[r²SCAN+rVV10] ZnS2O6F2 (P-3, no. 147): vibrational Helmholtz free energy at 50 K = 92 meV/atom, vibrational Helmholtz free energy at 100 K = 90 meV/atom, vibrational Helmholtz free energy at 200 K = 79 meV/atom, vibrational Helmholtz free energy at 298 K = 63 meV/atom, vibrational Helmholtz free energy at 600 K = -20 meV/atom, vibrational Helmholtz free energy at 1000 K = -180 meV/atom
[r²SCAN+rVV10] RbK2TlI4 (P2/m, no. 10): Rb-projected mean phonon frequency = 74 cm^-1, K-projected mean phonon frequency = 104 cm^-1, Tl-projected mean phonon frequency = 39 cm^-1, I-projected mean phonon frequency = 56 cm^-1
[r²SCAN + spin-orbit coupling] Ba2TbNbO6 (I4/m, no. 87), holes: maximum power factor divided by relaxation time at 300 K = 35 ×10¹⁰ W/(m K² s), maximum power factor divided by relaxation time at 600 K = 55 ×10¹⁰ W/(m K² s), maximum power factor divided by relaxation time at 900 K = 65 ×10¹⁰ W/(m K² s)
[DFT (r2SCAN)] ilmenite-type ZnSnO3 (R-3, no. 148) (remark: without LO-TO splitting): highest Γ-point phonon frequency = 633 cm^-1